First-principles data

According to PET-OMat-S (machine-learned potential), CdSnAsP (space group C2) has a volume per atom of 28 Å³ per atom. At the r2SCAN meta-GGA level, GaAlB₂P₄ (space group P3m1) shows a unit cell dimension a of 3.511 angstrom, a c-axis lattice parameter of 11.89 angstrom, a crystal density of 3.170 g/cm³ and an average nearest-neighbor distance ⟨dNN⟩ of 2.103 angstrom. According to GGA-PBEsol, Sr₂MnNbO₆ (space group Fm-3m) (initial space group I4/mmm) (remark: doubtful) has a volume per atom of 12 Å³ per atom. At the DFT-LDA level, YSeCl (space group Pmmn) (remark: doubtful) shows a harmonic mean of the directional hole effective masses of 0.657 m0. At the r2SCAN meta-GGA level, Ca₄As₂ClI (space group R3m) (R3m ordering, 20% unlike pairs) shows a volume per atom of 30 Å³ per atom. At the GGA-PBEsol level, Nb6Cr2Sn (space group Imm2) (-3% biaxial strain in the (001) plane) shows an average DOS within approximately ±0.2 eV of the Fermi level of 1.004 states/eV per atom, a strain energy Es of 24.73 meV/atom and an average in-plane stress (σxx + σyy)/2 (tensile > 0) of -7.993 GPa. At the PET-OMat-S (machine-learned potential) level, SrN₆ (space group Fddd) shows a formation enthalpy of -0.3 eV per atom. Experimentally, it has a formation enthalpy of 8.8 kJ/mol (298 K). According to r2SCAN meta-GGA, CdMg3O4 (space group Pmm2) has a median optical excitation energy of 8.718 eV.